compound	system	functional	remark	result
a free-standing (010) film of 6 cation layers cut from polar orthorhombic (Pca21) HfO2	polar axis c, at +3% biaxial strain, bare	r2SCAN+rVV10	not checked against measurements; it may have no barrier to the lower form; only metastable; the k-mesh can miss a band edge	electron affinity (from the bulk band edge, mean of both faces) 3.22 eV
free-standing (112) slab of tetragonal (P42/nmc) ZrO2 with 8 cation layers	Miller indices referred to a 3.6 × 3.6 × 5.2 Å cell, 1 HCl adsorbed per 37 Å² surface cell on each side	one-shot HSE06 on r2SCAN+rVV10 orbitals and geometries	not checked against measurements; it may have no barrier to the lower form; sensitive to the arrangement of H; only metastable; the k-mesh can miss a band edge	electron affinity (from the bulk band edge, face with the higher vacuum level) 3.79 eV; electron affinity (from the bulk band edge, face with the lower vacuum level) 3.55 eV
m-Hf0.5Zr0.5O2 (001) slab in vacuum (P21/c, 4 cation layers)	hafnium planes alternating with zirconium planes, each surface having 2 oxygen atom(s) per 27 Å² cell replaced with 2 fluorine atoms apiece	HSE06 on r2SCAN+rVV10 geometries	not checked against measurements; the k-mesh can miss a band edge	electron affinity (from the bulk band edge, face with the higher vacuum level) 4.90 eV; electron affinity (from the bulk band edge, face with the lower vacuum level) 4.87 eV